HSE06 gives the point defect As_Si in alpha-quartz silica (P3_221) (net spin 1 μB at charge 0 and 0 μB at charge -1) (remark: one charge is never the lowest (negative U)) a mass-weighted displacement ΔQ between the charge states (0/-1) of 3.13 amu^½ Å and a largest displacement of an atom between the charge states (0/-1) of 0.24 Å.
HISS predicts that the point defect Cd_Si in zinc-blende Si0.5Ge0.5 (F-43m) (an ordered alloy, net spin 1 μB at charge -1 and 0 μB at charge -2) has a mass-weighted displacement ΔQ between the charge states (-1/-2) of 1.83 amu^½ Å and a largest displacement of an atom between the charge states (-1/-2) of 0.10 Å.
r2SCAN gives F on C's site next to a vacancy of Si in 4H-SiC (P63mc) (on the hexagonal site of Si and the quasi-cubic site of C, net spin 1 μB at charge +2 and 2 μB at charge +1) (remark: may be a broken-symmetry spin state) a mass-weighted displacement ΔQ between the charge states (+2/+1) of 0.68 amu^½ Å and a largest displacement of an atom between the charge states (+2/+1) of 0.07 Å.
HSE06 predicts that the point defect Ga_i in gallium nitride (net spin 1 μB at charge +2 and 0 μB at charge +1) has a mass-weighted displacement ΔQ between the charge states (+2/+1) of 6.61 amu^½ Å and a largest displacement of an atom between the charge states (+2/+1) of 0.70 Å.
DD-r2SCAN predicts that the Vac_Si-C_Si associate in silicon (net spin 1 μB at charge +1 and 0 μB at charge 0) (remark: the spin is unsure; may be a broken-symmetry spin state) has a mass-weighted displacement ΔQ between the charge states (+1/0) of 3.56 amu^½ Å and a largest displacement of an atom between the charge states (+1/0) of 0.35 Å.
HSE06 predicts that As on N's site in β-Si3N4 (P63/m) (on the N site with 3 Si neighbours at a mean 1.74 Å, net spin 1 μB at charge +1 and 0 μB at charge 0, in a metastable form at charge +1) (remark: one charge is never the lowest (negative U)) has a mass-weighted displacement ΔQ between the charge states (+1/0) of 2.82 amu^½ Å and a largest displacement of an atom between the charge states (+1/0) of 0.43 Å.
HISS gives the point defect Se_O in monoclinic hafnium oxide (P2_1/c) (on the O site with 3 Hf neighbours at a mean 2.08 Å, net spin 1 μB at charge +3 and 0 μB at charge +2) (remark: it has rearranged away from the named sites; one charge is never the lowest (negative U)) a mass-weighted displacement ΔQ between the charge states (+3/+2) of 4.16 amu^½ Å and a largest displacement of an atom between the charge states (+3/+2) of 0.28 Å.
HSE06 predicts that an O vacancy near the interface of amorphous HfO2 on amorphous Al2O3 (1.0 Å into the amorphous Al2O3 from interface 2, at a site bonded to 2 Al + 1 Hf) (remark: one site in one model; not converged with the cell's size; a lower structure may be missing; this method missed its lab check; includes rebonding) has a mass-weighted displacement ΔQ between the charge states (+2/0) of 17.8 amu^½ Å.
HISS gives the point defect Mo_C in carbon (Fd-3m) (net spin 2 μB at charge 0 and 1 μB at charge -1) a mass-weighted displacement ΔQ between the charge states (0/-1) of 0.18 amu^½ Å and a largest displacement of an atom between the charge states (0/-1) of 0.01 Å.
r2SCAN predicts that S on O's site in MgO (Fm-3m) (net spin 0 μB at charge +2 and 1 μB at charge +1) (remark: the spin is unsure; one charge would lose its carrier to a band) has a mass-weighted displacement ΔQ between the charge states (+2/+1) of 4.82 amu^½ Å and a largest displacement of an atom between the charge states (+2/+1) of 0.83 Å.
DD-r2SCAN gives the point defect Ru_i in α-alumina (R-3c) (net spin 1 μB at charge +1 and 2 μB at charge 0) (remark: the spin is unsure) a mass-weighted displacement ΔQ between the charge states (+1/0) of 1.60 amu^½ Å and a largest displacement of an atom between the charge states (+1/0) of 0.14 Å.
HSE06 predicts that H at an interstitial site near the interface between (1-100)-oriented 4H-SiC and its SiO2 overlayer (0.9 Å into the amorphous SiO2 from interface 1, bonded to 1 O at charge +1, bonded to 1 O at charge -1) (remark: one site in one model; the H stays a proton, with its electrons on the stack's own atoms; this method missed its lab check; includes rebonding) has a mass-weighted displacement ΔQ between the charge states (+1/-1) of 7.1 amu^½ Å.
HSE06 gives the point defect Te_O in monoclinic zirconia (P2_1/c) (on the O site with 3 Zr neighbours at a mean 2.09 Å, net spin 1 μB at charge +1 and 0 μB at charge 0) (remark: it has rearranged away from the named sites; one charge is never the lowest (negative U)) a mass-weighted displacement ΔQ between the charge states (+1/0) of 3.49 amu^½ Å and a largest displacement of an atom between the charge states (+1/0) of 0.22 Å.